According to vdW-DF-cx, Ti4RuAu (P4/mmm) (remark: doubtful: it includes the strain energy of another functional's geometry) has a formation energy of -0.4 eV/atom.

According to MACE-MPA-0 (machine-learned potential), Hf3VNi4 (P4/mmm) has a formation energy of -0.3 eV/atom.

According to PET-OMat-S (machine-learned potential), Pb2Cd2SnSe5 (R3m) (R3m configuration, 12% heteroatomic pairs) has a formation energy of -0.5 eV/atom.

At the PBEsol level, Ga2Ti2O7 (C2/m) shows a formation energy of -2.5 eV/atom.

According to HSE06, SrPd2Si2 (P4/nmm) has a formation energy of -0.8 eV/atom.

According to LDA, Nb3Ru4Al (R-3m) (remark: doubtful: it includes the strain energy of another functional's geometry) has a formation energy of -0.4 eV/atom.

According to r²SCAN, Mn5Mo2 (I4/mmm) (remark: doubtful) has a formation energy of 0.2 eV/atom.

At the HSE06 level, CsLaPbF6 (P321) (P3 configuration, 40% heteroatomic pairs) shows a formation energy of -3.4 eV/atom.

According to OFR2, ordered Sn0.5Ge0.5Se (Imma) has a formation energy of -0.3 eV/atom.

At the r²SCAN level, InGa3AsBi3 (Amm2) shows a formation energy of -0.1 eV/atom.

At the LDA level, Hf4SiC3 (P63/mmc) (remark: doubtful: it includes the strain energy of another functional's geometry) shows a formation energy of -1.0 eV/atom.

According to r2SCAN-L, Hf2Sn3S2Se8 (P3m1) (remark: doubtful: it includes the strain energy of another functional's geometry) has a formation energy of -0.9 eV/atom.

According to PBEsol, SrPd2CdAl (I-4m2) has a formation energy of -0.5 eV/atom.

According to PBEsol, Ag2CdGeSe3Te (Cm) has a formation energy of -0.2 eV/atom.

According to PET-OMat-S (machine-learned potential), Fe3AlGe2 (P6/mmm) has a formation energy of -0.2 eV/atom.

According to mBEEF, HfV3CN2 (Imm2) (remark: doubtful: it includes the strain energy of another functional's geometry) has a formation energy of -0.9 eV/atom.

According to rSCAN, Hf4PbC2As (P-6m2) (remark: doubtful: it includes the strain energy of another functional's geometry) has a formation energy of -1.0 eV/atom.

At the HSE06 level, Co2N (Pnnm) shows a formation energy of 0.6 eV/atom.

According to PBEsol, Hf2MnTe4 (C2/m) has a formation energy of -0.6 eV/atom.

According to optB86b-vdW, Mo4Ru2NiAl9 (P4mm) (remark: doubtful: it includes the strain energy of another functional's geometry) has a formation energy of -0.2 eV/atom.

At the PBEsol level, Pb4Sn3S2Te5 (Cm) shows a formation energy of -0.4 eV/atom.

According to r²SCAN, Ni3Te2 (Cmcm) has a formation energy of -0.1 eV/atom.

At the PBEsol level, TlInSn2Bi2 (P1) shows a formation energy of 0.0 eV/atom.

At the LDA level, tetraarsenic trisulfide (As4S3) (R-3m) (remark: doubtful: it relaxed to a cell whose proportions differ from the given one's by over 8%) shows a formation energy of -0.2 eV/atom.

According to PBEsol, MgHg3S4 (R3m) has a formation energy of -0.5 eV/atom.

According to LAK, Ir4Sb4TeS3 (R3) has a formation energy of -0.5 eV/atom.

According to vdW-DF-C09, Hf3Cu4SiGe (P-6) (remark: doubtful: it includes the strain energy of another functional's geometry) has a formation energy of -0.5 eV/atom.

At the SCAN level, CO2 (Pnma) (started as Pna21) (remark: doubtful: it includes the strain energy of another functional's geometry) shows a formation energy of -1.3 eV/atom.

According to OFR2, Rh2Cu3 (R-3m) has a formation energy of 0.0 eV/atom.

At the mBEEF level, InAl5N5Sb (P3m1) (remark: doubtful: it includes the strain energy of another functional's geometry) shows a formation energy of -1.3 eV/atom.

According to r²SCAN, AuBiO2 (P63/mmc) has a formation energy of -0.8 eV/atom.

At the OFR2 level, Co2AgGe4 (R-3m) (remark: doubtful: it includes the strain energy of another functional's geometry) shows a formation energy of -0.1 eV/atom.